Calculated properties

Q: What does HSE06 give for ordered AlP0.5As0.5 [Pmn2_1, orthorhombic] (ε_[010] = -1.2%, uniaxial)?
A: The computed band gap is 2.28 eV.

Task: estimate the LDA result for MoS2Te2Ti [P-6m2, hexagonal] (using the HfMoS2Te2 cell parameters).
Answer: computed band gap 0.00 eV